Calculated properties

Compound, Case, Method, Remark, Result
Si(100) 2×1 with both atoms of every dimer bearing one Cl, "etch step (*Si)SiCl3 → *SiCl + SiCl2(g) (SiCl2 leaving; once the site has reacted with 2 Cl2; Ge in place of one of the site's Si neighbours), 1.18 nm² cell", RPBE//r2SCAN+rVV10, r2SCAN+rVV10 missed its lab check on barriers; includes the strain of a crowded layer, "activation energy barrier 0.66 eV; reverse barrier from the adsorbed products 0.65 eV; maximum energy climb along the path through desorption, from any state to a later one 0.66 eV"
methylated amorphous SiO₂ with 2.8 Si-CH₃/nm² and 1.4 OH/nm² (model of SiOCH), "reaction O-H* + APTES → O-Si(OEt)2(C3H8N)* + EtOH (APTES = (3-aminopropyl)triethoxysilane), 1.45 nm² cell", r2SCAN+rVV10, this method missed its lab check on barriers; one patch of a glass that a learned potential made; the slab may have a lower form, activation barrier from the adsorbed state 1.20 eV; transition-state energy relative to the separated reactants -0.24 eV